Calculated properties

Ba3SrCa4Si4 (Pm) | HSE | calculated band gap: 0.73 eV
Co3NiCa2Sr2 (Pmm2), (1+1) SL | DFT-LDA | total magnetic moment per atom: 0.27 μB/atom
Sc2SbS (R-3m) | HSE | ΔHf: -1.53 eV per atom
CdSSe2 (C2/m) | revTPSS | electronic DOS in a window of about ±0.4 eV centered on the Fermi energy: 0.105 states/eV per atom
InAgAu4 (Cmmm) | PET-OMat-S (machine-learned potential) | ΔHf: -0.10 eV per atom
NbS2H, free-standing 2D crystal, two monolayers stacked with a 180° twist, sulfur above niobium | HSE06+D3 | calculated band gap: 2.74 eV
Cr2TiTe4 (C2/m) | r²SCAN | average bond length from Te to its 4 closest atoms: 2.796 Å
MnAsTe2 (P-3m1), (3+3) SL | GGA-PBEsol | crystal density: 6.837 g/cc | average nearest-neighbor distance ⟨dNN⟩: 2.808 Å | unit-cell edge length a: 3.953 Å | lattice parameter c: 20.73 Å | average bond length from As to its 6 closest atoms: 2.947 Å | average bond length from Mn to its 6 closest atoms: 2.784 Å
IrFe3Ti4 (P4/mmm) | GGA-PBEsol | bulk elastic modulus: 214 GPa
α-PbO2-type TiO2 | HSE06+BSE | binding energy E_bind of the lowest momentum-direct exciton: 0.420 eV | optical gap (lowest bright exciton): 3.748 eV | onset energy of strong light absorption (abs. coeff. 10/μm): 3.591 eV | optical reflectance for 589 nm light: 20.87 % | n at 589 nm: 2.682 [experiment: TiO2 (phase not stated): refractive index = 2.9 (at 488 nm, 298 K); TiO2 (rutile, P42/mnm): exciton binding energy = 6 meV]
Rh3Ir3Gd2C2 (R-3m), (1+1) SL | PBEsol+DMFT | highest long-lived on-site d-electron moment in the paramagnetic (PM) phase: 0.043 μB | max. d-shell μ_inst: 1.232 μB
LuY (P-3m1), (2+2) SL | WC | electronic DOS in a window of about ±0.4 eV centered on the Fermi energy: 1.633 states/eV per atom
V2BiInO8 (P2/c), (2+2) SL | r²SCAN (remark: doubtful: two programs disagree under PBEsol) | k (193 nm): 1.667
VNbC2 (Pmmm), (3+3) SL | r²SCAN | volume per atom: 10.2 Å3/atom
RuOsN4 (Pmn2_1), (2+2) SL | GGA-PBEsol | bulk elastic modulus: 363 GPa
Zn2YLaAs2O2 (P4mm), (1+1) SL | HSE | onset energy of strong light absorption (abs. coeff. 10/μm): 3.063 eV | optical reflectance for 589 nm light: 28.11 % | n at 589 nm: 3.257 | k (589 nm): 0.041 | n at 193 nm: 1.391 | k (193 nm): 2.046